DFT results

the reaction Hf(CH3O)(MeCp)2(CH3)* → Hf(CH3O)(MeCp)2(CH2)* + H* on Si-terminated HfSi(210) (axes b < c < a)
functional: rev-vdW-DF2
remark: this method puts whole depositions too far uphill
reaction energy E_rxn, non-interacting separate adsorbates: -0.36 eV

the reaction SiH4* → SiH3* + H* on Mo(321) precovered with 6.3 I per nm², 1.11 nm² cell
functional: RPBE//rev-vdW-DF2
remark: not checked against measurements; an adsorbed state may be short-lived; it may split as it lands
reaction energy E_rxn, non-interacting separate adsorbates: -0.95 eV

cyclo[CH2CHCHCH2CHCHCHCH]* → cyclo[CH2CHCHCHCHCHCHCH]* + H* on Rh(100)
functional: rev-vdW-DF2
remark: not checked against measurements
reaction energy E_rxn, non-interacting separate adsorbates: -0.48 eV

the reaction CH3CH2I* → C2H5* + I* on Ir(111) precovered with 1.9 (EtCp) per nm², 1.61 nm² cell
functional: rev-vdW-DF2
remark: not checked against measurements
reaction energy E_rxn, non-interacting separate adsorbates: -1.25 eV

the reaction CH3CH(CH3)NC(CH2)NCH(CH2)CH2* → CH3C(CH3)NC(CH2)NCH(CH2)CH2* + H* on Ni/Si-terminated NiSi(010) (axes b < a < c)
functional: rev-vdW-DF2
remark: not checked against measurements
reaction energy E_rxn, non-interacting separate adsorbates: 0.26 eV

a-Si3N4 (NH2 areal density = 4.3 nm⁻², NH areal density = 4.3 nm⁻²), etch step (*N)2(*NH)SiF + HF(g) + HF(g) → (*N)(*NH)SiF2 + *NH + HF(g) (HF breaking the Si-N back bond (to *N), with a second HF as the proton's relay), at the Si that starts bonded to F at 1.61, N at 1.70, N at 1.78 and N at 1.82 Å, whose 1.78 Å bond breaks, 1.16 nm² cell
functional: HSE06-D3(BJ)//r2SCAN+rVV10
remark: not checked against measurements; its edge-sharing tetrahedra may be unusually reactive; one patch of a glass that a learned potential made; one site of one small amorphous model; the surface is metastable, as it has a lower form
reaction energy from separated reactants to separated products: -1.33 eV
adsorbed product complex energy with respect to the isolated reactants: -1.83 eV

hydroxylated α-Al2O3(0001), with 15.3 bridging OH per nm², reaction O-H* + Ir(acac)3 → O-Ir(acac)2* + Hacac (first ligand exchange), 1.37 nm² cell
functional: rev-vdW-DF2//r2SCAN+rVV10
remark: not checked against measurements; a structure isn't fully relaxed
reaction energy at the most stable site found, from separated reactants to separated products: 0.48 eV

reaction Al(acac)Cl2* → Al(acac)Cl* + Cl* on Al-terminated NiAl(100), acac: acetylacetonate
functional: r2SCAN+rVV10//rev-vdW-DF2
remark: this method puts whole depositions too far uphill; an adsorbate has partly split
reaction energy E_rxn, non-interacting separate adsorbates: -0.23 eV

the reaction Al(CH3CH(CH2)CH3)(acac)* → Al(CH3CH(CH2)CH3)* + acac* on Al-terminated Ni2Al3(10-11), acac: acetylacetonate
functional: RPBE//rev-vdW-DF2
remark: this method puts whole depositions too far uphill
reaction energy E_rxn, non-interacting separate adsorbates: -0.10 eV

reaction CH3CH2I* → CH3CHI* + H* on Ru(0001) precovered with 1.3 hfac per nm², 1.59 nm² cell, hfac: hexafluoroacetylacetonate
functional: r2SCAN+rVV10//rev-vdW-DF2
remark: not checked against measurements
reaction energy E_rxn, non-interacting separate adsorbates: -0.33 eV

CH3C(CH2)CH2* dissociating to CH3C(CH)CH2* + H* on Al/Cu-terminated θ-CuAl2(101)
functional: optB88-vdW//rev-vdW-DF2
remark: not checked against measurements; the surface itself rearranges
reaction energy E_rxn, non-interacting separate adsorbates: 0.18 eV

bond-breaking step that turns adsorbed CH3CC into adsorbed CH2CC plus hydrogen adatom on Al/Ru-terminated RuAl(110)
functional: RPBE//rev-vdW-DF2
remark: not checked against measurements
reaction energy E_rxn, non-interacting separate adsorbates: 0.21 eV

reaction Si2Cl6* → 2 SiCl3* on Mo/Si-terminated tetragonal MoSi2(110)
functional: rev-vdW-DF2
remark: not checked against measurements
reaction energy E_rxn, non-interacting separate adsorbates: -1.13 eV

elementary step SiH2Cl2* → SiHCl2* + H* on NbSi2(10-12) (Si termination) with CH3 pre-adsorbed at 7.8 per nm², 1.53 nm² cell
functional: r2SCAN+rVV10//rev-vdW-DF2
remark: not checked against measurements; the surface itself rearranges; it may split as it lands; may include a further rebuilding of the surface
reaction energy E_rxn, non-interacting separate adsorbates: -0.38 eV

the reaction MoBr3* → MoBr2* + Br* on Si-terminated Mo3Si(110) precovered with 17.7 Si per nm², 1.35 nm² cell
functional: r2SCAN+rVV10//rev-vdW-DF2
remark: this method puts whole depositions too far uphill; the surface itself rearranges; an adsorbed state may be short-lived; the search may have missed a lower arrangement of the layer
reaction energy E_rxn, non-interacting separate adsorbates: -0.26 eV

reaction Hf(NH2)Cp2Cl2* → Hf(NH2)Cp2Cl* + Cl* on Hf/N-terminated HfN(100)
functional: RPBE//rev-vdW-DF2
remark: this method puts whole depositions too far uphill; an adsorbate's ring lies on the surface, and has nearly left its metal
reaction energy E_rxn, non-interacting separate adsorbates: -0.65 eV

(101)-oriented alpha-cristobalite SiO2 with a silanol number of 4.9 OH/nm2 (all single silanols), reaction Ga-O-H* + Ti(OMe)4 → Ga-O-Ti(OMe)3* + MeOH (next cycle's ligand exchange; following O-H* + GaMe3 → O-GaMe2* + CH4 and then O-GaMe2* + H2O → O-GaMe(OH)* + CH4 and then O-GaMe(OH)* + H2O → O-Ga(OH)2* + CH4; the grafted Ga is bonded to one O and one OH of the surface), 1.63 nm² cell
functional: r2SCAN+rVV10
remark: not checked against measurements; the reference surface relaxed to a lower form; the starting fragment isn't quite the equation's
reaction energy from separated reactants to separated products: -0.10 eV
reaction energy from separated reactants to separated products at the most favorable site found: -0.58 eV
reaction energy ΔE from non-interacting reactants to adsorbed products, desorption not included: -1.38 eV
volatile by-product desorption energy: 1.28 eV

SiCl3CH3(ads) → CH3(ads) + SiCl3(ads) on Mo5Si3(110) with Si termination
functional: r2SCAN+rVV10//rev-vdW-DF2
remark: not checked against measurements
reaction energy E_rxn, non-interacting separate adsorbates: -0.60 eV

CCHCHCHC(ads) → CCHCHCC(ads) + H(ads) on Al-terminated D023-ZrAl3(110)
functional: r2SCAN+rVV10//rev-vdW-DF2
remark: not checked against measurements
reaction energy E_rxn, non-interacting separate adsorbates: 0.18 eV

decomposition SiBr3CH3* → SiBr3* + CH3* on Si/Ti-terminated C54-structured TiSi2(131) (axes a < b < c)
functional: rev-vdW-DF2
remark: not checked against measurements
reaction energy E_rxn, non-interacting separate adsorbates: -1.19 eV

AlN(11-20), otherwise clean, reaction Cl* + H* → HCl(g) (recombinative desorption) at two bonded surface atoms (Al-Cl and N-H), 1.07 nm² cell
functional: RPBE//r2SCAN+rVV10
remark: not checked against measurements
reaction energy ΔE with the products at infinite separation: 2.03 eV

CH2C(CH2)NH2* → CH2C(CH2)NH* + H* on Al/Cu-terminated η2-CuAl(001) (axes b < c < a)
functional: rev-vdW-DF2
remark: not checked against measurements
reaction energy E_rxn, non-interacting separate adsorbates: -0.38 eV

otherwise H-covered Si(110), reaction GeCl3* + H* → GeCl2* + HCl(g) (elimination from an adsorbed fragment; the group's Cl leaves with the other site's H, and its Ge atom bonds to that site) at two bonded surface atoms (Ge-GeCl3 and Ge-H), 1.25 nm² cell
functional: HSE06-D3(BJ)//r2SCAN+rVV10
remark: not checked against measurements
reaction energy ΔE with the products at infinite separation: 2.08 eV
energy of reaction to the adsorbed products, without desorption: 1.81 eV
volatile by-product desorption energy: 0.27 eV

(100) surface of β-ZrF4, ligand transfer F* + SiFCl3 → Cl* + SiF2Cl2, which hands Cl to a top Zr atom (originally bonded to 6 F), 1.54 nm² cell
functional: HSE06-D3(BJ)//r2SCAN+rVV10
remark: not checked against measurements; the product has a lower form
reaction energy from the separated reactants to the separated products: 0.06 eV
ΔE_des of the gaseous product: 0.63 eV